Calculated properties

r2SCAN with a full core hole run on low-density amorphous InGaZnO4 (5.24 g/cm³), O atom (neighbours Zn at 1.92 Å (which has 4 O), Zn at 2.11 Å (5 O), In at 2.12 Å (6 O), In at 2.16 Å (6 O)), pristine, quenched model 2, 1 eV broadening, energies calibrated against the measured ZnO peak (remark: not checked against measurements; a learned potential made the glass) finished: O K-edge XAS peak cross-section (1st of 4 peaks) = 1.11 Mb, σ_peak (O K-edge, 2nd of 4 peaks) = 0.80 Mb, absolute height of the 3rd of 4 oxygen K-edge absorption peaks = 0.58 Mb, cross section at the 4th of 4 maxima in the O K-edge XANES = 0.38 Mb